DFT results

With r2SCAN, we obtain for the neutral V<sub>N</sub> defect in Mo1 N1 in No. 194 (32-atom cell) a density of states within about 0.4 eV of the Fermi energy of 0.412 states/eV per atom.
With SCAN, we obtain for the neutral V<sub>In</sub> defect in ordered In<sub>0.25</sub>Al<sub>0.75</sub>N in No. 156 (32-atom cell, from the pure elements) (remark: doubtful: it includes the strain energy of another functional's geometry) an energy of formation of 5.24 eV.
Calculations on the (110) surface of CaBi2 in Cmcm (9.1 Å film) with PBE (remark: doubtful: it includes the strain energy of another functional's geometry) yield a surface energy of 0.50 J m⁻².
With PBEsol, we obtain for Al1 Ga1 N3 Y1 in No. 44 an average volume per atom of 10.9 Å³/atom.
With PET-OMat-S (machine-learned potential), we obtain for a neutral Sn vacancy in cubic BaSnO3 in Pm-3m (35-atom cell, from the pure elements) an energy of formation of 9.70 eV.
With PBE, we obtain for the (100) surface of matlockite-type BaFCl in P4/nmm (8.9 Å film) a mean nearest-neighbour distance of 2.774 Å, a film thickness t from the outermost nuclear positions of 6.715 Å and a minimum atomic pair distance r<sub>min</sub> of 2.557 Å.
With MACE-MPA-0 (machine-learned potential), we obtain for the neutral Pb<sub>i</sub> defect in rosiaite-type PbSb<sub>2</sub>O<sub>6</sub> (27-atom cell, from the pure elements) an energy of formation of 2.60 eV.
Calculations on the (001) surface of rock-salt MnO in Fm-3m (8.7 Å film) with vdW-DF-C09 (remark: not the ground state) yield a magnetic moment of 2.35 Bohr magnetons per atom.
Calculations on CdZn3S2Se2 in P3m1 with r2SCAN yield a calculated largest E<sub>g</sub> near the Fermi energy of 1.354 eV and a calculated highest occupied to lowest unoccupied eigenvalue gap of 1.354 eV.
Calculations on the neutral V<sub>Cr</sub> defect in a sheet of Cr1 Ge1 Te3 (30-atom cell, from the pure elements) with r2SCAN yield an energy of formation of 3.01 eV.
With HSE06@PBE, we obtain for ZnCdGeSiO6 in R3 a calculated energy gap of 4.19 eV.
With r2SCAN, we obtain for B1 ScAs an a-axis length of 5.473 Å, a ρ<sub>calc</sub> of 4.856 g/cc, a mean nearest-neighbour distance of 2.737 Å and an avg. distance from Sc to its 6 NNs of 2.737 Å. When it is measured, a = 5.49 Å (rock-salt).
With LDA, we obtain for Sc substituting for Ti in TiMoS2Se2 in P-6m2 (1 in 4) a density of states within about 0.4 eV of the Fermi energy of 0.235 states/eV per atom.
Calculations on Nb substituting for Ti in TiAu2 in I4/mmm (1 in 9) with PBEsol yield an a-axis length of 3.416 Å, a cell length c of 8.478 Å, an average distance from the impurity site to the 10 nearest atoms of 2.818 Å and a ΔV<sub>atom</sub>/V<sub>atom</sub> of 0.467 %.
With r2SCAN, we obtain for the Bi<sub>V</sub> defect in VO<sub>2</sub>(R) (1 in 8) a density of states within about 0.4 eV of the Fermi energy of 0.357 states/eV per atom, a spin polarization near the Fermi level of 94.08 %, a total spin moment per cell of 6.002 Bohr magnetons and a largest on-site spin moment of 0.888 Bohr magnetons.
With r2SCAN, we obtain for ordered Na<sub>0.25</sub>Li<sub>0.75</sub>F in No. 221 a highest zone-center phonon frequency of the computed cell of 490.4 1/cm and a formation energy referenced to the Fm-3m phases of LiF and NaF of 73.75 meV per atom.